Simulation summary

amorphous InGaZnO4, In atom (neighbours O at 2.05, 2.05, 2.06, 2.18 and 2.34 Å; nearest metal Ga at 3.10 Å; 2.48 Å from the defect) at an O vacancy holding one H (charge 0; as H on metal; the missing O was bonded to 2 In and 1 Ga; nearest metals Ga at 2.1 Å, Ga at 2.3 Å, In at 2.5 Å, In at 2.7 Å and In at 3.4 Å)
functional: r2SCAN
remark: a learned potential made the glass; it may ionize in a larger cell; this form is never the stable one in HSE06
spin-up minus spin-down s-electron count in the atomic PAW sphere: 0.004 electrons
spin-up minus spin-down p occupancy of the atom's PAW sphere: 0.002 electrons
l = 2 spin population in the atom's PAW augmentation sphere: 0.001 electrons

amorphous indium gallium zinc oxide with an atomic ratio of In:Ga:Zn = 1:3:2, Ga atom (neighbours O at 1.83, 1.86, 1.98 and 2.01 Å; nearest metal Ga at 2.77 Å; 1.79 Å from the defect) at an O vacancy (charge +1; the missing O was bonded to 1 In and 2 Ga; nearest metals Ga at 1.8 Å, Ga at 1.8 Å, In at 2.5 Å, Ga at 3.0 Å and Zn at 3.2 Å)
functional: HSE06 on r2SCAN geometries
remark: a learned potential made the glass; this form is never the stable one in HSE06
spin-up minus spin-down s-electron count in the atomic PAW sphere: 0.037 electrons
spin-up minus spin-down p occupancy of the atom's PAW sphere: 0.068 electrons
l = 2 spin population in the atom's PAW augmentation sphere: 0.019 electrons

amorphous In-Zn-O with In:Zn = 1:1, In atom (neighbours O at 2.05, 2.14, 2.17, 2.23 and 2.42 Å; H at 2.12 Å; nearest metal Zn at 3.03 Å; 2.12 Å from the defect) at an O vacancy holding two H (charge +1; as two H on metals; the missing O was bonded to 2 In and 1 Zn; nearest metals Zn at 1.8 Å, In at 2.1 Å, In at 2.2 Å, In at 3.2 Å and In at 3.4 Å)
functional: r2SCAN
remark: a learned potential made the glass; the structure isn't a minimum in HSE06; this form is never the stable one in HSE06
spin-up minus spin-down s-electron count in the atomic PAW sphere: -0.002 electrons
spin-up minus spin-down p occupancy of the atom's PAW sphere: -0.001 electrons
l = 2 spin population in the atom's PAW augmentation sphere: 0.003 electrons

amorphous Ga-Zn-O with Ga:Zn = 1:5, O atom (neighbours Zn at 1.92 Å (which has 3 O), Zn at 1.93 Å (3 O), Zn at 1.93 Å (4 O), Zn at 2.28 Å (4 O); 3.29 Å from the defect) at an O vacancy (charge +1; the missing O was bonded to 4 Zn; nearest metals Zn at 1.8 Å, Zn at 2.3 Å, Zn at 2.5 Å, Zn at 2.7 Å and Zn at 3.1 Å)
functional: r2SCAN
remark: a learned potential made the glass; it may ionize in a larger cell; this form is never the stable one in HSE06
spin-up minus spin-down s-electron count in the atomic PAW sphere: 0.004 electrons
spin-up minus spin-down p occupancy of the atom's PAW sphere: 0.030 electrons